crystal & system & functional & magnitude of the molecular dipole [D] & lowest ω$_{harm}$ [cm-1] & average Cd-S bond distance [angstrom] \\
\hline
gaseous Cd2(C7H14NS2)4 (C7H14NS2 has SMILES CC(C)N(C(=S)[S-])C(C)C) & from the crystal with space group P21/c, 2 formula units per primitive cell & rev-vdW-DF2 & 0.00 & 7 & 2.647 \\